Calculated properties

Formula	Symmetry	Case	Theory	V/N [Å3/atom]
CuPbBi	F-43m	under 3 GPa pressure	GGA-PBEsol	24.0